gas-phase reaction Co(iPr-amd)3 → Co(iPr-amd)2 + iPr-amd, iPr-amd: N,N'-diisopropylacetamidinato | ωB97M-V//PBE0-D3(BJ) (remark: not checked against measurements; the functionals disagree widely) | BDE at 298 K: 160.6 kJ mol⁻¹ | Gibbs free energy change of the reaction at 298 K and 1 bar: 70 kJ mol⁻¹ | Gibbs free energy change of the reaction at 500 K and 1 bar: 12 kJ mol⁻¹ | Gibbs free energy change of the reaction at 700 K and 1 bar: -43 kJ mol⁻¹
gas-phase reaction TiCl3(OH) → TiCl3 + OH | PBE0-D3(BJ) (remark: not checked against measurements) | BDE at 298 K: 412.4 kJ mol⁻¹ | molar reaction entropy Δ_rS_m at 298 K and 1 bar: 137 J/(mol K)
gas-phase reaction Hf(CF3)(OMe)3 → Hf(CF3)(OMe)2 + OMe | r²SCAN-D4//PBE0-D3(BJ) (remark: not checked against measurements; a species has a lower, rearranged form) | BDE at 298 K: 497.9 kJ mol⁻¹
the gas-phase reaction TaCl4(NSi2H6) → TaCl4 + NSi2H6, NSi2H6: disilylamido | CCSD(T)//PBE0-D3(BJ) (remark: not checked against measurements) | BDE at 298 K: 384.3 kJ mol⁻¹
the gas-phase reaction BiCl2(NCO) → BiCl2 + NCO | CCSD(T)//PBE0-D3(BJ) (remark: not checked against measurements) | BDE at 298 K: 285.0 kJ mol⁻¹
gas-phase reaction GeCl4(thf) → GeCl4 + THF, thf: tetrahydrofuran | ωB97M(2)//PBE0-D3(BJ) (remark: not checked against measurements; a ligand is only loosely held) | BDE at 298 K: 17.1 kJ mol⁻¹
gas-phase reaction W(NtBu)2F2 → W(NtBu)2F + F | ωB97M-V//PBE0-D3(BJ) | BDE at 298 K: 561.2 kJ mol⁻¹ | Gibbs free energy change of the reaction at 298 K and 1 bar: 512 kJ mol⁻¹ | Gibbs free energy change of the reaction at 500 K and 1 bar: 479 kJ mol⁻¹ | Gibbs free energy change of the reaction at 700 K and 1 bar: 445 kJ mol⁻¹
gas-phase reaction CuCp(C2Me2) → CuCp + butyne, C2Me2: 2-butyne, butyne: 2-butyne | PBE0-D3(BJ) (remark: this method missed its lab check) | BDE at 298 K: 170.7 kJ mol⁻¹ | molar reaction entropy Δ_rS_m at 298 K and 1 bar: 133 J/(mol K)